DFT results

Q: What does r2SCAN give for Ca₃NiPt₈ (space group R3̄m)?
A: The EFG Vzz (Ni) is 0.34 ×10²¹ V/m², the EFG asymmetry parameter η at the Ni site is 0.00, the Ni quadrupolar coupling magnitude is 1.34 MHz and the frequency of the uppermost Ni NQR line is 0.668 MHz.

Task: estimate the r2SCAN result for Ta3NbGa2B2 (space group P3m1).
Answer: EFG Vzz (Nb) 3.81 ×10²¹ V/m², EFG asymmetry parameter η at the Nb site 0.00, Nb quadrupolar coupling magnitude 29.5 MHz and frequency of the uppermost Nb NQR line 4.91 MHz

Q: What does r2SCAN+U+rVV10 give for Tl₂Ni(SeO₃)₂ (space group C2/m)?
A: The EFG Vzz (Se) is -35.4 ×10²¹ V/m² and the EFG asymmetry parameter η at the Se site is 0.07.

Q: What does r2SCAN give for RhAgZn6 (space group Pmm2)?
A: The EFG Vzz (Rh) is 2.70 ×10²¹ V/m², the EFG asymmetry parameter η at the Rh site is 0.72, the EFG Vzz (Ag) is -2.79 ×10²¹ V/m² and the EFG asymmetry parameter η at the Ag site is 0.33.